According to HSEsol, tetragonal Pt4Zn3Al [I4/mmm, tetragonal] has a volume per atom of 13.9 A^3/atom.
According to PBEsol, tetragonal Al4NPAs2 [P-4m2, tetragonal] has an E_form of -0.51 eV/atom.
According to HSE06, BaSr2Hg4 [Immm] (-4.5% biaxial strain in the (001) plane) has a mean density of states in a window of roughly ±0.2 eV centred on EF of 0.588 states/eV per atom, a strain energy Es of 14.71 meV per atom and a mean in-plane normal stress in the tension-positive convention of -1.723 GPa.
According to PET-MAD-S 1.6+D3(BJ) (machine-learned potential), La2STeH2 [P-3m1] (remark: without LO-TO splitting) has an ω_max(Γ) of 926 cm⁻¹.
At the HISS level, monoclinic NiPt [P2/m, monoclinic] (+2% uniaxial strain along [001]) shows a total magnetic moment per atom of 0.72 μB per atom. As measured, unstrained NiPt (disordered, Fm-3m) has a saturation moment per atom of 0.25 μB (disordered, vibrating sample magnetometer).
At the MACE-MPA-0 (machine-learned potential) level, tetragonal DyMoO4 [I4_1/amd, tetragonal] shows a volume per atom of 14.9 A^3/atom.
According to MACE-MPA-0 (machine-learned potential), cubic Y6In2O [Fm-3m, cubic] has an E_form of -0.92 eV/atom.
At the PBEsol level, cubic ZrIr7 [Fm-3m, cubic] (+1% uniaxial strain along [110]) shows a mean density of states in a window of roughly ±0.2 eV centred on EF of 0.741 states/eV per atom, a strain energy Es of 2.316 meV per atom and an applied uniaxial stress (σ > 0 for tension) of 5.061 GPa.
At the AM05 level, tetragonal CdLi2SiTe4 [I-42m, tetragonal] shows an E_form of -0.49 eV/atom.
According to SCAN, orthorhombic ordered GeSe0.5Te0.5 [Pmn2_1, orthorhombic] has a theoretical VBM–CBM gap of 0.46 eV.
At the SevenNet-l3i5 (machine-learned potential) level, rhombohedral TaTi3V6W2 [R-3m, rhombohedral] (R-3m order with 38% unlike pairs) shows a volume per atom of 15.6 A^3/atom.
At the r2SCAN level, hemusite (Cu6SnMoS8) (at 4 GPa) shows a CBM effective mass of 2.30 mₑ.